Calculated properties

Calculations on a surface W atom (bonded to 10 W, and to N of the adsorbate; 0.1 Å above the adsorbate-free surface's top heavy atom; one of 3 alike) beside intact adsorbed N2O on W(110) (clean surface) (adsorbed at a surface density of 0.88 × 10¹⁴ per cm²) with r2SCAN on r2SCAN+rVV10 geometries (remark: at best metastable, as a reacted form is lower) yield an initial-state Bader charge of W (no core hole) of 0.27 e, a W Bader charge (core-hole state, incl. hole charge) of -0.29 e and an initial-state ΔBE(W 4f7/2) range across like atoms (max − min) of 0.18 eV.